DFT results

formula, symmetry, case, functional, remark, result
U3Si2C2, I4/mmm, -, PBEsol+SOC, -, magnetic moment 0.42 μB per atom
GaInS3, P61, +1% equibiaxial strain in (0001), DFT-PBEsol, -, atomic volume 23.7 Å3/atom
ClIZr, P1, ordered variant in P1, HSE06+D3, -, relative energy E_rel (reference: C2/m ordering) 29.26 meV per atom
S2SbSc4, Cmcm, -1.5% equibiaxial strain in (001), DFT (r2SCAN), -, a 3.754 angstrom; unit-cell edge length b 11.95 angstrom; c lattice constant 12.53 angstrom; ρ_calc 4.320 g/cc; mean nearest-neighbour (NN) spacing 2.560 angstrom; shortest Sb–neighbor distance in the first coordination shell 2.868 angstrom
C10H14O4Pt, P-1, +1% equibiaxial strain in (001), r2SCAN+rVV10, -, strain energy 0.168 meV per atom; ⟨σ∥⟩ (tension positive) 0.274 GPa
Cr4HfZn3, P4/mmm, in the HfCr4Al3 lattice, PBEsol+DMFT, -, largest persistent d-electron local moment in the paramagnet 3.711 μ_B; highest instantaneous on-site magnetic moment of the d electrons 3.895 μ_B
LiPt2Ta, P4/mmm, -, DFT-PBEsol, doubtful, c lattice constant 6.916 angstrom
As2Cs4Mg, R-3m, -, HSE12s, -, calculated energy gap 0.93 eV
CORb, I4/mmm, -, MACE-MPA-0 (machine-learned potential), -, atomic volume 19.5 Å3/atom
CNNbW, P4/mmm, -, PET-OMat-S (machine-learned potential), -, atomic volume 10.8 Å3/atom
Sr4In2Au6Sn3Ge5, Fmm2, -, HISS, -, atomic volume 23.2 Å3/atom
S4Se2Sn2Zr, C2/m, -, optB88-vdW, -, atomic volume 24.8 Å3/atom
IrMo8Nb4Rh3, Cm, +1.5% equibiaxial strain in (001), hybrid DFT (HSE06), -, electronic density of states near the Fermi level (within about 0.4 eV) 0.746 states/eV per atom; strain energy 11.71 meV per atom; ⟨σ∥⟩ (tension positive) 7.742 GPa
HgPbTe3Zn, I4mm, pressurized to 1 GPa, OFR2, -, electronic density of states near the Fermi level (within about 0.2 eV) 0.496 states/eV per atom
CoH5Sr2, I4mm, -, DFT-PBEsol, -, harmonic mean of the directional hole effective masses 1.194 m_0; Hill shear modulus 30.35 GPa; VRH-averaged elastic modulus E 74.75 GPa; elastic constant C11 80.95 GPa; elastic constant C12 35.59 GPa
ordered AsGaS1.5Te1.5, R3m, "(0001) biaxial strain, ε∥ = +1%, ε⊥ = 0", r2SCAN+rVV10, "doubtful: the average over energy may be far from the value at the Fermi level itself, and can even change the other way", electronic density of states near the Fermi level (within about 0.2 eV) 0.108 states/eV per atom
Al5As2Bi2N, R3m, -, DFT (r2SCAN), -, atomic volume 23.6 Å3/atom
CoIr2Nb, Cmcm, -, MVS, -, electronic density of states near the Fermi level (within about 0.2 eV) 0.525 states/eV per atom
CuSiTi, P63/mmc, -, OFR2, -, atomic volume 13.4 Å3/atom
CoCu3, P4/nmm, -, DFT (LDA), -, atomic volume 10.7 Å3/atom
TiNbCo6, Fm-3m, -, hybrid DFT (HSE06), doubtful: it includes the strain energy of another functional's geometry, E_f 0.24 eV atom⁻¹
CdPb4S3Se2, I4/mmm, -, hybrid DFT (HSE06), -, calculated energy gap 1.32 eV
LiO6Ti2Y, R3, "ε_[11-20] = +1%, uniaxial", GLLB-SC, doubtful, harmonic mean of the directional hole effective masses 6.390 m_0
Cl2FLa, P63/mmc, -, HSE06+D3, doubtful: two programs disagree under rev-vdW-DF2, calculated energy gap 6.04 eV